Calculated properties

* α-cristobalite SiO2(101) with 4.9 × 10¹⁴ F atoms per cm², reaction Si* + F* + CH3COOH(g) → Si(CH3COO)* + HF(g) at a top Si atom (originally bonded to 3 O and 1 F), 1.63 nm² cell: rev-vdW-DF2//r²SCAN+rVV10 (remark: not checked against measurements) reaction energy of the ligand's uptake 0.46 eV
* β-ZrF4 (-111) facet, reaction Zr(acac)* + F* + Sn(acac)2(g) → Zr(acac)2* + SnF(acac)(g) at a top Zr atom (originally bonded to 6 F), 1.80 nm² cell: rev-vdW-DF2//r²SCAN+rVV10 (remark: not checked against measurements) reaction energy of the ligand's uptake -0.26 eV
* β-ZrF4(100), reaction Zr(C2H5)* + F* + Zn(C2H5)2(g) → Zr(C2H5)2* + ZnF(C2H5)(g) at a top Zr atom (originally bonded to 6 F), 1.54 nm² cell: r²SCAN+rVV10 (remark: not checked against measurements) reaction energy of the ligand's uptake 1.45 eV
* α-AlF3(01-12) at its fivefold-coordinated site, reaction Al* + F* + SiI4(g) → AlI* + SiFI3(g) at a top Al atom (originally bonded to 5 F), 1.92 nm² cell: ωB97M-V//r²SCAN+rVV10 (remark: not checked against measurements; a state may be metastable) reaction energy of the ligand's uptake 0.40 eV
* InF3(01-12) slab, reaction InI2* + F* + HI(g) → InI3* + HF(g) at a top In atom (originally bonded to 6 F), 1.17 nm² cell: ωB97M-V//r²SCAN+rVV10 (remark: not checked against measurements; a state may be metastable) reaction energy of the ligand's uptake 0.06 eV
* LiF(100) slab, reaction Li* + F* + Zn(C2H5)2(g) → Li(C2H5)* + ZnF(C2H5)(g) at a top Li atom (originally bonded to 5 F), 1.18 nm² cell: HSE06-D3(BJ)//r²SCAN+rVV10 (remark: not checked against measurements) reaction energy of the ligand's uptake 2.41 eV
* LaF3(0001) slab, reaction La* + F* + CH3SH(g) → La(SCH3)* + HF(g) at a top La atom (originally bonded to 9 F), 1.33 nm² cell: r²SCAN+rVV10 (remark: not checked against measurements) reaction energy of the ligand's uptake 0.67 eV
* BaF2(111) slab, reaction Ba* + F* + Sn(acac)2(g) → Ba(acac)* + SnF(acac)(g) at a top Ba atom (originally bonded to 7 F), 1.48 nm² cell: r²SCAN+rVV10 (remark: not checked against measurements) reaction energy of the ligand's uptake 0.03 eV
* bare amorphous HfO2, reaction Hf(HCOO)* + HCOOH(g) → Hf(HCOO)2* + H* (on O) at a top Hf atom (originally bonded to 5 O), 1.19 nm² cell: r²SCAN+rVV10 (remark: not checked against measurements; a state may be metastable; one patch of a glass that a learned potential made) reaction energy of the ligand's uptake -1.90 eV
* fluorinated wurtzite ZnO(10-10), with 11.9 F per nm², reaction Zn(C2H5)* + F* + Zn(C2H5)2(g) → Zn(C2H5)2* + ZnF(C2H5)(g) at a top Zn atom (originally bonded to 4 F and 1 O), 1.34 nm² cell: r²SCAN+rVV10 (remark: not checked against measurements; a state may be metastable; the surface is metastable, as it has a lower form) reaction energy of the ligand's uptake 0.46 eV
* NiCl2(10-14) with one added NiCl2 unit, reaction Ni* + Cl* + Hacac(g) → Ni(acac)* + HCl(g) at the added Ni atom (originally bonded to 4 Cl), 1.44 nm² cell: r²SCAN+rVV10 (remark: not checked against measurements) reaction energy of the ligand's uptake -0.80 eV
* (100)-oriented NiO with a clean surface, reaction Ni(acnac)* + Hacnac(g) → Ni(acnac)2* + H* (on O) (acnac = 4-iminopent-2-en-2-olate) at a top Ni atom (originally bonded to 5 O), 1.38 nm² cell: RPBE//r²SCAN+rVV10 (remark: not checked against measurements) reaction energy of the ligand's uptake 0.05 eV
* five-coordinate site of ScF3(100), reaction Sc* + F* + Si(CH3)3(OCH3)(g) → Sc(OCH3)* + SiF(CH3)3(g) at a top Sc atom (originally bonded to 5 F), 1.62 nm² cell: ωB97M-V//r²SCAN+rVV10 (remark: not checked against measurements) reaction energy of the ligand's uptake -0.25 eV
* HfF4(100) with one added HfF4 unit, reaction Hf* + PMe3(g) → Hf(PMe3)* at the added Hf atom (originally bonded to 6 F), 1.52 nm² cell: r²SCAN+rVV10 (remark: not checked against measurements) reaction energy of the ligand's uptake -1.58 eV
* bare a-Al2O3, reaction AlCl3(py)* + pyridine(g) → AlCl3(py)2* (py = pyridine) at a top Al atom (originally bonded to 3 O), 1.11 nm² cell: HSE06-D3(BJ)//r²SCAN+rVV10 (remark: not checked against measurements; a state may be metastable; crowded by its periodic images; one patch of a glass that a learned potential made) reaction energy of the ligand's uptake -0.67 eV
* SnF4(001) slab, reaction Sn* + F* + H(Me2amd)(g) → Sn(Me2amd)* + HF(g) (Me2amd = N,N'-dimethylacetamidinate) at a top Sn atom (originally bonded to 6 F), 1.65 nm² cell: HSE06-D3(BJ)//r²SCAN+rVV10 (remark: not checked against measurements) reaction energy of the ligand's uptake -0.80 eV
* Ru(0001) surface with an adatom, reaction Ru(acac)2* + Hacac(g) → Ru(acac)3* + 0.5 H2(g) at the added Ru atom (originally bonded to 3 Ru), 1.57 nm² cell: r²SCAN+rVV10 (remark: not checked against measurements; crowded by its periodic images; its electronic state is in doubt) reaction energy of the ligand's uptake -1.27 eV
* fluorinated beta-Ga2O3(010), 11.6 F/nm², reaction GaCl* + F* + HCl(g) → GaCl2* + HF(g) at a top Ga atom (originally bonded to 3 F and 2 O), 1.37 nm² cell: r²SCAN+rVV10 (remark: not checked against measurements; a state may be metastable; the surface is metastable, as it has a lower form) reaction energy of the ligand's uptake 0.00 eV
* fluorinated monoclinic ZrO2(-111) surface at a F coverage of 18.0 nm⁻², reaction Zr* + F* + SiCl4(g) → ZrCl* + SiFCl3(g) at a top Zr atom (originally bonded to already come out onto the surface, 6.4 Å from its site, and has 6 F), in a rebuilt form of the surface, 1.33 nm² cell: ωB97M-V//r²SCAN+rVV10 (remark: not checked against measurements; the surface has many rebuilt forms, and lower ones may exist; the surface is metastable, as it has a lower form) reaction energy of the ligand's uptake -0.29 eV
* MgCl2(10-14) slab, reaction Mg* + DME(g) → Mg(DME)* (DME = 1,2-dimethoxyethane) at a top Mg atom (originally bonded to 5 Cl), 1.56 nm² cell: rev-vdW-DF2//r²SCAN+rVV10 (remark: not checked against measurements) reaction energy of the ligand's uptake -1.20 eV
* pristine bixbyite Y2O3(111) surface, reaction Y(tfac)* + Htfac(g) → Y(tfac)2* + H* (on O) (tfac = trifluoroacetylacetonate) at a top Y atom (originally bonded to 5 O), 1.94 nm² cell: ωB97M-V//r²SCAN+rVV10 (remark: not checked against measurements; a state may be metastable) reaction energy of the ligand's uptake -2.34 eV
* fluorinated monoclinic HfO2(-111) surface at a F coverage of 18.3 nm⁻², reaction Hf(C2H5)2* + F* + C2H6(g) → Hf(C2H5)3* + HF(g) at a top Hf atom (originally bonded to already come out onto the surface, 6.3 Å from its site, and has 6 F), in a rebuilt form of the surface, 1.31 nm² cell: r²SCAN+rVV10 (remark: not checked against measurements; the surface has many rebuilt forms, and lower ones may exist; the surface is metastable, as it has a lower form) reaction energy of the ligand's uptake 2.61 eV
* GaN(0001), with three F for every four top Ga atoms, reaction Ga* + F* + HCl(g) → GaCl* + HF(g) at a top Ga atom (originally bonded to 3 N and 3 F), 1.40 nm² cell: ωB97M-V//r²SCAN+rVV10 (remark: not checked against measurements; the polar slab has an unscreened field) reaction energy of the ligand's uptake -0.47 eV
* HfOF2 in amorphous form, reaction Hf* + F* + HCl(g) → HfCl* + HF(g) at a top Hf atom (originally bonded to 6 F), 1.39 nm² cell: r²SCAN+rVV10 (remark: not checked against measurements; one site of one small amorphous model) reaction energy of the ligand's uptake 0.26 eV
* Cu(111) with an adatom, reaction Cu* + Hhfac(g) → Cu(hfac)* + 0.5 H2(g) at the added Cu atom (originally bonded to 3 Cu), 1.37 nm² cell: rev-vdW-DF2//r²SCAN+rVV10 (remark: not checked against measurements) reaction energy of the ligand's uptake -0.94 eV
* MnCl2(10-14) slab, reaction Mn* + Cl* + Hhfac(g) → Mn(hfac)* + HCl(g) at a top Mn atom (originally bonded to 5 Cl), 1.58 nm² cell: RPBE//r²SCAN+rVV10 (remark: not checked against measurements) reaction energy of the ligand's uptake 0.91 eV
* ZnF2(110) with one added ZnF2 unit, reaction Zn(hfac)* + F* + Hhfac(g) → Zn(hfac)2* + HF(g) at the added Zn atom (originally bonded to 5 F), 1.65 nm² cell: rev-vdW-DF2//r²SCAN+rVV10 (remark: not checked against measurements) reaction energy of the ligand's uptake -0.27 eV
* TiO2 (rutile, P4₂/mnm, clean (110) surface), reaction Ti* + H(Me2amd)(g) → Ti(Me2amd)* + H* (on O) (Me2amd = N,N'-dimethylacetamidinate) at a top Ti atom (originally bonded to 5 O), 1.15 nm² cell: r²SCAN+rVV10 (remark: not checked against measurements; sensitive to the slab's thickness) reaction energy of the ligand's uptake -2.31 eV
* CuCl2(001) slab, reaction Cu* + CH3CN(g) → Cu(CH3CN)* at a top Cu atom (originally bonded to 4 Cl), 1.67 nm² cell: HSE06-D3(BJ)//r²SCAN+rVV10 (remark: not checked against measurements; a lower magnetic state may exist; a state may be metastable; another spin state is close in energy; includes a change of distant moments) reaction energy of the ligand's uptake 0.48 eV
* Co(0001) surface with an adatom, reaction CoCl2(PMe3)* + PMe3(g) → CoCl2(PMe3)2* at the added Co atom (originally bonded to 3 Co), 1.31 nm² cell: r²SCAN+rVV10 (remark: not checked against measurements; a ligand lies nearer to the terrace than to the adatom; a state may be metastable) reaction energy of the ligand's uptake -1.25 eV
* GaF3(01-12) with one added GaF3 unit, reaction Ga(CH3)2* + F* + Al(CH3)3(g) → Ga(CH3)3* + AlF(CH3)2(g) at the added Ga atom (originally bonded to 6 F), 2.01 nm² cell: rev-vdW-DF2//r²SCAN+rVV10 (remark: not checked against measurements; a state may be metastable) reaction energy of the ligand's uptake -0.31 eV
* CaF2(111), reaction CaCl* + F* + SiCl4(g) → CaCl2* + SiFCl3(g) at a top Ca atom (originally bonded to 7 F), 1.52 nm² cell: r²SCAN+rVV10 (remark: not checked against measurements) reaction energy of the ligand's uptake -0.64 eV